a V_Si(H)_3 complex in the near-interface region of Si4O5N2 on Si(001) (3.4 Å into the Si from interface 1) was studied in HISS (remark: one site in one model; a nearby site is lower; a lower state of another sort isn't counted; not checked against measurements), where its total energy gain from adding 3 free H atoms, charge state +1 throughout equals 9.92 eV, its total energy gain from adding 3 free H atoms, charge state -1 throughout equals 9.73 eV, its binding energy w.r.t. 3 gas-phase H atoms (positive when bound), Fermi level at the valence band edge of Si equals 9.92 eV and its binding energy relative to 3 atomic H (positive if bound), EF = E_VBM + Eg of Si equals 9.73 eV.
Within HISS, a Ga vacancy decorated with 3 H near the a-Al2O3/a-InGaZnO4 heterointerface (2.2 Å into the amorphous InGaZnO4 from interface 1) (remark: one site in one model; includes a wider rearrangement of the stack; not checked against measurements) is found to have a total energy gain from adding 3 free H atoms, charge state +3 throughout of 13.77 eV, a total energy gain from adding 3 free H atoms, charge state +2 throughout of 13.72 eV, a total energy gain from adding 3 free H atoms, charge state +1 throughout of 12.36 eV and an EB (positive = exothermic binding) from 3 atomic H, midgap EF in a-InGaZnO4 of 13.38 eV.
a Si vacancy with added 3 H near the interface of SiO2 on 4H-SiC(11-20) (2.3 Å into the 4H-SiC from interface 1) was studied in hybrid DFT (HSE06) (remark: one site in one model; the defect moves or rebonds away from this site; not checked against measurements), where its total energy gain from adding 3 free H atoms, charge state -1 throughout equals 11.89 eV.
Within hybrid DFT (HSE06), a Si vacancy with added 3 H near the interface of HfSiO4 on Si(001) (3.1 Å into the Si from interface 1, the upper (001) face of Si against HfSiO4) (remark: one site in one model; includes a wider rearrangement of the stack; the defect moves or rebonds away from this site; not checked against measurements) is found to have a total energy gain from adding 3 free H atoms, charge state 0 throughout of 7.46 eV, a total energy gain from adding 3 free H atoms, charge state -1 throughout of 7.86 eV, a binding energy w.r.t. 3 gas-phase H atoms (positive when bound), Fermi level at the valence band edge of Si of 7.71 eV, a binding energy of 3 H atoms with respect to free atoms, positive for bound, Fermi level at the middle of the Si band gap of 7.46 eV and a binding energy relative to 3 atomic H (positive if bound), EF = E_VBM + Eg of Si of 7.63 eV.